DFT results

1. bare Mo(110) surface, reaction MoF6 → MoF4* + F* + F* at a full inhibitor layer of butylphosphonic acid (bound by BuPO3H2 → PC4H10O3* + ½ H2; 5.9 per nm²), 1.54 nm² cell, gas at 10 Pa: transition-state theory on r2SCAN+rVV10 (remark: not checked against measurements; a higher saddle may lie on the way; an inhibitor lifts off the surface, over an unknown barrier; each molecule is taken to wait as the bound ion; from a constrained structure, not a true saddle; includes a rearrangement of the surface; the inhibitors move aside, over an unknown barrier; the top may be a constrained point on the way into the layer; with estimated vibrations) log10(k_rev/s⁻¹) at 400 °C 11.7
2. bare TiN(100) slab, reaction [C4H9S]* + GaMe3 → Me* + [C4H9S]GaMe2 (GaMe3 = trimethylgallium) at a full inhibitor layer of butanethiol (bound by BuSH → C4H9S* + ½ H2; 5.6 per nm²), 1.78 nm² cell, gas at 10 Pa: transition-state theory on rev-vdW-DF2//r2SCAN+rVV10 (remark: not checked against measurements; from a constrained structure, not a true saddle; in the adsorbed product the ligand only bridges to the surface; the products lie above the transition state; the reference layer relaxed to a lower form; the top may be a constrained point on the way into the layer; with estimated vibrations) log10(k_rev/s⁻¹) at 250 °C 9.7
3. bare Ru(0001) surface, reaction Ru(EtCp)2 → C14H17Ru* + H* (by C-H scission; Ru(EtCp)2 = bis(ethylcyclopentadienyl)ruthenium) at a full inhibitor layer of benzoic acid (bound by PhCOOH → C7H5O2* + ½ H2; 1.9 per nm²), less one molecule per cell,, 1.57 nm² cell, gas at 10 Pa: transition-state theory on r2SCAN+rVV10 (remark: not checked against measurements; an unconfirmed saddle; no path to this product was searched; the inhibitors move aside, over an unknown barrier; with estimated vibrations) log10(k_rev/s⁻¹) at 250 °C -4.4
4. bare cubic TaN(100), distorted, reaction Ta(NMe2)5 → Ta(NMe2)4* + NMe2* (Ta(NMe2)5 = pentakis(dimethylamido)tantalum) at a full inhibitor layer of aniline (bound by aniline → C6H6N* + ½ H2; 3.9 per nm²), less one molecule per cell,, 1.54 nm² cell, gas at 10 Pa: transition-state theory on r2SCAN+rVV10 (remark: not checked against measurements; a product has no bond to the surface, and might desorb; from a constrained structure, not a true saddle; its electronic state is in doubt; the ideal slab's distortion is peculiar to this cell; with estimated vibrations) log10(k_rev/s⁻¹) at 250 °C -2.1
5. amorphous Al2O3 with 7.2 OH per nm², reaction O-H* + Hf(OiPr)4 → O-Hf(OiPr)3* + iPrOH (Hf(OiPr)4 = tetraisopropoxohafnium), 2.22 nm² cell, gas at 10 Pa: transition-state theory on optB88-vdW//r2SCAN+rVV10 (remark: r2SCAN+rVV10 missed its lab check on sticking probabilities; a lower path may exist; one patch of a glass that a learned potential made; the slab has a lower form) log10(k_rev/s⁻¹) at 250 °C 8.9
6. bare Cu(110), reaction Ru(tmm)(CO)3 → C7H5O3Ru* + H* (by C-H scission; Ru(tmm)(CO)3 = tricarbonyl(trimethylenemethane)ruthenium), 1.08 nm² cell, gas at 10 Pa: transition-state theory on rev-vdW-DF2//r2SCAN+rVV10 (remark: this method missed its lab check on sticking probabilities; a higher saddle may lie on the way; with estimated vibrations) log10(k_rev/s⁻¹) at 250 °C 9.2, log10 of the reactive sticking coefficient at 250 °C 0.0
7. bare W(110) surface, reaction [C2H6N]* + MoO2Br2 → Br* + [C2H6N]MoO2Br* at a full inhibitor layer of bis(dimethylamino)dimethylsilane (bound by SiMe2(NMe2)2 → SiC4H12N* + C2H6N*; 1.3 per nm²), 1.48 nm² cell, gas at 10 Pa: transition-state theory on rev-vdW-DF2//r2SCAN+rVV10 (remark: not checked against measurements; with estimated vibrations) log10(k_rev/s⁻¹) at 400 °C 7.0, log10 of the reactive sticking coefficient at 400 °C 0.0
8. hydroxylated hexagonal La2O3(0001) (10.0 OH/nm²), reaction Ru(tmm)(CO)3 → RuC7H6O3* (in which the surface's O-H bond parts; Ru(tmm)(CO)3 = tricarbonyl(trimethylenemethane)ruthenium) at a full inhibitor layer of aniline (bound by aniline + OH* → C6H6N* + H2O; 3.3 per nm²), less one molecule per cell,, 1.20 nm² cell, gas at 10 Pa: transition-state theory on r2SCAN+rVV10 (remark: not checked against measurements; other bonds change too; the slab has a lower form; the surface has many forms, and lower ones may exist; with estimated vibrations) log10(k_rev/s⁻¹) at 250 °C 5.3
9. amorphous HfO2 with 6.7 OH/nm², reaction Hf(NEtMe)4 → HfC12H32N4(H)* (in which the surface's O-H bond parts, with what it took from the surface in brackets; Hf(NEtMe)4 = tetrakis(ethylmethylamido)hafnium) at a full inhibitor layer of ethanol (bound by EtOH + OH* → C2H5O* + H2O; 5.9 per nm²), less one molecule per cell,, 1.19 nm² cell, gas at 10 Pa: transition-state theory on ωB97M-V//r2SCAN+rVV10 (remark: not checked against measurements; a product has no bond to the surface, and might desorb; an unconfirmed saddle; one patch of a glass that a learned potential made; with estimated vibrations) log10(k_rev/s⁻¹) at 250 °C 12.8
10. bare Pt(111), reaction Ru(dmpd)2 → C14H21Ru* + H* (by C-H scission; Ru(dmpd)2 = bis(2,4-dimethylpentadienyl)ruthenium), 1.07 nm² cell, gas at 10 Pa: transition-state theory on rev-vdW-DF2//r2SCAN+rVV10 (remark: this method missed its lab check on sticking probabilities; a higher saddle may lie on the way; its electronic state is in doubt) log10(k_rev/s⁻¹) at 250 °C 6.8, log10 of the reactive sticking coefficient at 250 °C 0.0
11. amorphous WO3 with 4.1 OH per nm² (a model of tungsten's native oxide), carrying the product of O-H* + Ru(cymene)(chd) → O-Ru(chd)(cymene·H)*, reaction Ru(chd)(cymene·H)* + H2 → RuH(chd)* + cymene·H2 (with further changes of bonds), 1.46 nm² cell, gas at 10 Pa: transition-state theory on r2SCAN+rVV10 (remark: not checked against measurements; a lower path may exist; one patch of a glass that a learned potential made; other bonds change too) log10(k_rev/s⁻¹) at 250 °C 2.7
12. native-oxide model for ruthenium consisting of a disordered RuO2 layer on Ru(0001) with 3.8 OH per square nanometre, reaction AlMe2(OiPr) → AlMe(OiPr)* + Me* (AlMe2(OiPr) = isopropoxodimethylaluminium), 1.57 nm² cell, gas at 10 Pa: transition-state theory on optB88-vdW//r2SCAN+rVV10 (remark: r2SCAN+rVV10 missed its lab check on sticking probabilities; a higher saddle may lie on the way; a lower, reacted state exists; a structure isn't fully relaxed; its electronic state is in doubt; one patch of a glass that a learned potential made; the reference surface relaxed to a lower form) log10(k_rev/s⁻¹) at 250 °C 7.8
13. β-Si3N4(0001) with 6.0 OH and 6.0 NH per nm², carrying the product of O-H* + Mo(NMe2)4 → O-Mo(NMe2)3* + HNMe2, reaction Mo(NMe2)3* + H2 → MoH(NMe2)2* + HNMe2, 1.50 nm² cell, gas at 10 Pa: transition-state theory on rev-vdW-DF2//r2SCAN+rVV10 (remark: not checked against measurements; the precursor's own reaction is doubtful; the slab has a lower form) log10(k_rev/s⁻¹) at 250 °C 8.3, log10 of the reactive sticking coefficient at 250 °C -13.6
14. amorphous MoO3 with 4.1 OH per nm² (a model of molybdenum's native oxide), carrying the product of Ru(cymene)(chd) → Ru(cymene)* + chd, reaction Ru(cymene)* + H2 → RuH(cymene)* + H* (with that H on an atom that held the fragment), 1.46 nm² cell, gas at 10 Pa: transition-state theory on HSE06-D3(BJ)//r2SCAN+rVV10 (remark: not checked against measurements; a lower path may exist; from a constrained structure, not a true saddle; one patch of a glass that a learned potential made; the precursor's own reaction is doubtful; with estimated vibrations) log10(k_rev/s⁻¹) at 250 °C 10.2
15. Cu2O(100) with 5.6 bridging OH per nm² (a model of copper's native oxide), carrying the product of O-H* + CoCp2 → O-Co(C5H5)* + CpH, reaction Co(C5H5)* + H2 → CoH* + CpH, 1.43 nm² cell, gas at 10 Pa: transition-state theory on HSE06-D3(BJ)//r2SCAN+rVV10 (remark: not checked against measurements; a spin crossing wasn't calculated; the precursor's own reaction is doubtful) log10(k_rev/s⁻¹) at 250 °C 10.9, log10 of the reactive sticking coefficient at 250 °C -16.6